- V2WSi2 (P4/mbm), Si-site As, 1 in every 12 substituted: HSE06 mean density of states in a window of roughly ±0.4 eV centred on EF 0.478 states/eV per atom
- Sb2Se3(010) surface (P21/m), 8.0 Å thin film: HSE06 surface energy γ 0.07 J/m2
- Ir5RhCo10 (C222): PET-OMat-S (machine-learned potential) formation enthalpy 0.04 eV atom⁻¹
- MgLa2Pd3As4 (C222), Pd-site Cu (4-fold site), 1 in every 9 substituted: vdW-DF2 (remark: doubtful: it relaxed to a cell whose proportions differ from the given one's by over 8%) mean density of states in a window of roughly ±0.4 eV centred on EF 0.324 states/eV per atom
- Hg2Zn3Se4Te (R3m), neutral Zn-on-Te antisite, supercell of 40 atoms: r2SCAN mean outward NN displacement Δr around the defect -0.040 Å, maximum host-atom displacement 0.075 Å
- As2Se3 (C2/m): r2SCAN+D3(BJ) formation enthalpy -0.10 eV atom⁻¹ [expt.: As2Se3 (rhomb): formation enthalpy -102.5 kJ/mol (298 K)]
- Sr2AuCu(010) surface (P21/m), 8.9 Å thin film: r2SCAN+SOC (remark: doubtful: it includes the strain energy of another functional's geometry) surface energy γ 0.65 J/m2
- TaSi3Ge4 (P-43m): HSE06 (remark: doubtful: it includes the strain energy of another functional's geometry) formation enthalpy 0.45 eV atom⁻¹
- Pb4SnSe2Te3 (Cm): HSE06 formation enthalpy -0.47 eV atom⁻¹
- Mn2RhSe4 (P1), neutral Mn monovacancy (6-fold site), supercell of 35 atoms: HSE06 net μ_spin per cell 1.821 μ_B, maximum local spin moment 4.487 μ_B
- CaRhSiN(100) surface (P4/nmm), 7.7 Å thin film: GAM (remark: doubtful: it includes the strain energy of another functional's geometry) surface energy γ 1.17 J/m2
- Hf3Rh2NiInAl2 (Cm), neutral Hf monovacancy (site 2 of 2), supercell of 27 atoms: WC mean density of states in a window of roughly ±0.4 eV centred on EF 0.591 states/eV per atom
- Rb2AgBiCl6(100) surface (I4/m), 14.6 Å thin film: PBEsol EA 3.86 eV
- Ba2ZrTiO6 (P4mm), Ti-site Sb, 1 in every 4 substituted: MVS net μ_spin per cell 1 μ_B, maximum local spin moment 0.571 μ_B
- CaPtPdIn (F-43m), Hf substituting for Ca, 1 in 8: PBEsol mean density of states in a window of roughly ±0.4 eV centred on EF 0.463 states/eV per atom
- hexagonal Sb2Te (P-3m1), Sb-site As (site 1 of 3), 1 in every 24 substituted: LDA (remark: doubtful: it includes the strain energy of another functional's geometry) substitutional energy 0.17 eV
- AgSnAsTe3 (P21/m), As-site Si, 12.5% Si doping: optB88-vdW theoretical electronic gap between occupied and empty levels 0.000 eV
- TaMoS3Se (P3m1), neutral Mo-on-S antisite (site 3 of 6), 36-atom host supercell, chemical potentials taken from the elemental phases: r2SCAN+SOC (remark: doubtful: it includes the strain energy of another functional's geometry) formation enthalpy 4.02 eV
- Sn2AsTe (R-3m): MACE-MPA-0 (machine-learned potential) cell volume per atom 28.0 Å^3/atom
- Cs2GeF2Cl4 (I4/mmm), Ge-site Ga, 1 in every 4 substituted: PBEsol substitutional energy 1.05 eV
- zinc blende BeSe, Se-site Ge, 1 in every 27 substituted: PBEsol net μ_spin per cell 2 μ_B, maximum local spin moment 0.419 μ_B
- La2Ir3Ga (R-3m), neutral Ga-on-Ir antisite, 24-atom host supercell, chemical potentials taken from the elemental phases: r2SCAN+D3(BJ)-ATM+SOC (remark: doubtful: it includes the strain energy of another functional's geometry) formation enthalpy 0.54 eV
- TiIr2Ga(100) surface (I4/mmm), 8.1 Å thin film: r2SCAN theoretical band-gap energy 0.00 eV
- TaCu3Zn2 (P4/mmm), neutral Zn-on-Cu antisite (14-fold site), 24-atom host supercell, chemical potentials taken from the elemental phases: vdW-DF-C09 (remark: doubtful: it includes the strain energy of another functional's geometry) formation enthalpy 0.06 eV